| Compound | Symmetry | Functional | Result |
|---|---|---|---|
| RbLaIn2Cl6 | R3 | HSE06 hybrid DFT | calculated min. direct gap 4.39 eV; calculated band gap with SOC 4.17 eV |
| SrZrTeO6 | P-31c | GW (G0W0 from r2SCAN) | calculated min. direct gap 5.80 eV; Z_VBM 0.77; quasiparticle residue at the bottom of the conduction band 0.83; calculated band gap with SOC 5.72 eV; calculated minimum vertical band gap in the presence of SOC 5.79 eV |